DFT results

Within r2SCAN+rVV10, Fm-3m Ni(100) on P-6m2 ZrTe(10-10) is found to have a shortest distance across of 2.47 Å and a contact potential of 0.47 eV.

Fm-3m HfO2(110) (distorted by relaxation) on top of Fm-3m Al(110) was studied in r2SCAN+rVV10 (remark: this method missed its lab check), where its electronic permittivity of the film along the normal equals 4.65.

P-31m SrSb2O6(10-12) on top of Cmc2_1 SrBi2Ta2O9(100) was studied in r2SCAN+rVV10, where its work of separation equals 1.34 J/m², its shortest distance across equals 2.01 Å and its interface dipole equals 2.13 eV.

Within r2SCAN+rVV10, the Ag(111)/delafossite-structured PtCoO2(11−20) interface is found to have a work of separation of 1.81 J/m², a work of adhesion (at most twice the metal's surface energy) of 1.81 J/m², a contact angle of 62 degrees and a spacing of 2.17 Å.

the Tl(0001)/In2O3(110) (bixbyite type) interface was studied in r2SCAN+rVV10 with HSE06 band edges, where its electron barrier equals -0.11 eV.

I-42d AgInSe2(101) with an I-42d AgAlTe2(101) overlayer, lattice match 2 was studied in HSE06 (remark: not checked against measurements), where its valence offset (film less substrate) equals 0.46 eV and its conduction offset (film less substrate) equals 1.53 eV.

the P4/mmm TiAl(101)/C2/c CaAl4O7(110) interface was studied in r2SCAN+rVV10 with HSE06 band edges (remark: this method failed a lab check: a barrier's change between two metals on one substrate), where its electron barrier equals 1.57 eV and its hole barrier equals 4.31 eV.

the Fm-3m Au(111)/Cmce BaB2Se6(001) interface was studied in r2SCAN+rVV10 with HSE06 band edges (remark: this method failed a lab check: a barrier's change between two metals on one substrate), where its electron barrier equals 1.20 eV and its hole barrier equals 1.39 eV.

Within r2SCAN+rVV10, F-43m BN(110) on top of Fm-3m TiN(100) (remark: carriers leaked into the film; this method missed its lab check) is found to have an electronic permittivity of the film along the normal of 4.48.

Within r2SCAN+rVV10, P6_3/mmc NiSb(10-11) on top of R-3m Bi4Se3(0001) is found to have a work of separation of 1.19 J/m², a shortest distance across of 2.31 Å and a contact potential of -0.55 eV.

Within r2SCAN with HSE06 band edges, PdIn/SiGe(110) (remark: this method failed its lab check) is found to have an electron barrier of 0.68 eV and a hole barrier of 0.35 eV.

Within r2SCAN with hybrid band edges, amorphous Y0.8Ca0.2O1.4 on GaN (remark: a learned potential made the glass; this method failed a lab check: barrier for electrons) is found to have an electron barrier of 1.399 eV.

Fm-3m Mg2Si(111) with a Fm-3m CaF2(111) overlayer was studied in r2SCAN+rVV10 with HSE06 band edges, where its valence offset (film less substrate) equals -7.08 eV and its conduction offset (film less substrate) equals 1.87 eV.

Within r²SCAN, F as an interstitial at the interface of TiC(111) on 4H-SiC(0001) (3.05×10¹⁴ per cm²) (remark: the cell has a built-in field; a lone dopant may differ; an idealized interface; this method failed its lab check on Si and Ge) is found to have an electron barrier of 0.74 eV and a hole barrier of 1.86 eV.

Within r²SCAN, a crystalline WZrN2 electrode on a-HfO2, with 4.5 O/nm² at the interface (remark: a learned potential made the glass) is found to have a work function of the parted electrode of 5.388 eV.

Fd-3m Ge(110) with a F-43m SiGe(110) overlayer was studied in r2SCAN+rVV10 with dielectric-dependent hybrid r2SCAN band edges (remark: not checked against measurements), where its valence offset (film less substrate) equals -0.42 eV and its conduction offset (film less substrate) equals -0.02 eV.